TaV5C4 (#12) by r²SCAN → density 7.43 g/cc, energy relative to competing phases 111 meV atom⁻¹, E_coh per atom 6.71 eV per atom, D(EF) 0.51 per eV per atom
Dy4S3 (#166) by r2SCAN+rVV10 → density 7.78 g/cc, energy relative to competing phases 20 meV atom⁻¹, D(EF) 0.33 per eV per atom